hybrid DFT (HSE06) predicts that S on O's site in monoclinic ZrO2 in P21/c (charge -1, spin 1/2, on the O site with 3 Zr at a mean 2.09 Å, about C1 symmetry, nucleus: Zr with 7 O at 2.06 to 2.30 Å, 5.63 Å from the atom with the most spin) (remark: not checked against measurements) has a ⁹¹Zr quadrupole coupling constant C$_{Q}$ of -25.2 MHz and a quadrupole asymmetry parameter of 0.31.

r²SCAN on HSE06 geometries gives the complex formed by scandium on the hafnium site and fluorine on the oxygen site (Sc$_{\mathrm{Hf}}$–F$_{\mathrm{O}}$) in ordered Hf$_{0.5}$Zr$_{0.5}$O$_{2}$ in Pc (polar orthorhombic phase, Hf and Zr in alternate (001) planes, charge -1, spin 1/2, on the O site with 2 Hf and 1 Zr at a mean 2.11 Å, about C1 symmetry, nucleus: Zr with 7 O at 2.06 to 2.26 Å, 3.52 Å from the atom with the most spin) (remark: not checked against measurements) a ⁹¹Zr quadrupole coupling constant C$_{Q}$ of -22.1 MHz.

PBEsol on HSE06 geometries predicts that the complex formed by the oxygen vacancy and aluminum on the silicon site (V$_{\mathrm{O}}$–Al$_{\mathrm{Si}}$) in zircon-type ZrSiO$_{4}$ (charge +2, spin 1/2, about C1 symmetry, nucleus: Zr with 8 O at 2.10 to 2.28 Å, 2.24 Å from the atom with the most spin) has a ⁹¹Zr quadrupole coupling constant C$_{Q}$ of 9.03 MHz and a Voronoi spin population of the atom of -0.013 electrons.